First-principles data

1. amorphous HfO2 film surface with an areal OH density of 6.7/nm², reaction O-H* + Hf(NMe2)4 → O-Hf(NMe2)3* + HNMe2 (Hf(NMe2)4 = tetrakis(dimethylamido)hafnium) at a full inhibitor layer of ethanol (bound by EtOH + OH* → C2H5O* + H2O; 5.9 per nm²), in-plane cell area 1.19 nm², pressure of the gas 10 Pa: transition-state theory on optB88-vdW//r²SCAN+rVV10 (remark: not checked against measurements; a lower path may exist; from a constrained structure, not a true saddle; one patch of a glass that a learned potential made; the final products' energy is unknown; with estimated vibrations) log10 of the net rate per site in s⁻¹, ignoring competing reactions (150 °C) -45.1, log10 of the net rate per site in s⁻¹, ignoring competing reactions (250 °C) -37.5, log10 of the net rate per site in s⁻¹, ignoring competing reactions (350 °C) -32.3
2. chlorine substituting for oxygen in amorphous indium gallium zinc oxide (In:Ga:Zn = 5:1:6), per-site values, averaged: r²SCAN (remark: a learned potential made the glass; not checked against measurements; some sites trap no further electrons; some of its traps are shallow in r2SCAN, and may ionise in a larger cell) transition level below conduction band (+1/-1) -1.10 eV